Simulation summary

We ran DFT (r2SCAN) on Ta₃Pt₂ in I4/mmm and found that its modulus of elasticity in shear is 80 GPa and its E-modulus is 216 GPa.

When Mn2CoAs3 in P63/mmc is calculated with DFT (r2SCAN), the modulus of elasticity in shear is 51 GPa and the E-modulus is 130 GPa.

When Na₁₁CuSi₁₂O₁₂N₁₂ in P1 is calculated with r²SCAN+rVV10, the modulus of elasticity in shear is 67 GPa and the E-modulus is 167 GPa.

When In₆As₂Se₅S in Pm is calculated with r²SCAN+rVV10, the modulus of elasticity in shear is 15 GPa and the E-modulus is 39 GPa.

When Na₂Mg₅HfTa₄Ru₄ in P4mm is calculated with DFT (r2SCAN), the modulus of elasticity in shear is 37 GPa and the E-modulus is 92 GPa.

We ran DFT (r2SCAN) on ThZrBe₂Si₂ in P3̄m1 and found that its modulus of elasticity in shear is 105 GPa and its E-modulus is 247 GPa.

We ran r²SCAN+U+rVV10 on beta-Ni(OH)₂ and found that its modulus of elasticity in shear is 46 GPa and its E-modulus is 115 GPa.

When WOsB₄ in Pmmn is calculated with DFT (r2SCAN), the modulus of elasticity in shear is 275 GPa and the E-modulus is 648 GPa.

When ScZr₁₉Sb₁₂N₃Br in P312 is calculated with DFT (r2SCAN), the modulus of elasticity in shear is 57 GPa and the E-modulus is 146 GPa.

When Ru₃Pt in R3̄m is calculated with DFT (r2SCAN), the modulus of elasticity in shear is 152 GPa and the E-modulus is 392 GPa.

When ScMoGa5Ge in Cmmm is calculated with DFT (r2SCAN), the modulus of elasticity in shear is 69 GPa and the E-modulus is 173 GPa.

When YScOSe₂ in Pnma is calculated with DFT (r2SCAN), the modulus of elasticity in shear is 43 GPa and the E-modulus is 109 GPa.

When NiHf(BO₃)₂ in R3̄ is calculated with r²SCAN+U, the modulus of elasticity in shear is 88 GPa and the E-modulus is 225 GPa.

When Ni(NO₃)₂ in P1̄ is calculated with r²SCAN+U+rVV10, the modulus of elasticity in shear is 18 GPa and the E-modulus is 41 GPa.

When Ta₂BS₂ in R3̄m is calculated with r²SCAN+rVV10, the modulus of elasticity in shear is 51 GPa and the E-modulus is 124 GPa.

We ran DFT (r2SCAN) on Pb₈Cr₇SiO₃₂ in P1 and found that its modulus of elasticity in shear is 20 GPa and its E-modulus is 50 GPa.

We ran r²SCAN+rVV10 on NaScBi in I4/mmm and found that its modulus of elasticity in shear is 16 GPa and its E-modulus is 41 GPa.

We ran r²SCAN+rVV10 on MgRh₃Be in Pm3̄m and found that its modulus of elasticity in shear is 71 GPa and its E-modulus is 184 GPa.

When Be2GeSiN4 in Pmc21 is calculated with DFT (r2SCAN), the modulus of elasticity in shear is 173 GPa and the E-modulus is 413 GPa.

We ran r²SCAN+rVV10 on K2V2Mo2SiO12 in P212121 and found that its modulus of elasticity in shear is 34 GPa and its E-modulus is 83 GPa.

When KSnF₃ in P1̄ is calculated with r²SCAN+rVV10, the modulus of elasticity in shear is 11 GPa and the E-modulus is 28 GPa.

We ran r²SCAN+D4 on NbO(AsO₄) in P4/n and found that its modulus of elasticity in shear is 56 GPa and its E-modulus is 130 GPa.

We ran r²SCAN+rVV10 on CuAlSe₂ in Pmc2₁ and found that its modulus of elasticity in shear is 30 GPa and its E-modulus is 80 GPa.

When Hg2ZnO3 in Cmc21 is calculated with DFT (r2SCAN), the modulus of elasticity in shear is 9 GPa and the E-modulus is 26 GPa.